## monoclinic ordered MoS₁.₇₅Se₀.₂₅ (space group Pm, no. 6)
HSE06@PBE results
calculated bandgap energy: 1.22 eV

## lead oxide (PbO), atomically thin sheet, +0.5% uniaxial strain along a shortest lattice vector
DFT (PBEsol) results
remark: without LO-TO splitting
highest Γ-point phonon frequency: 514 cm-1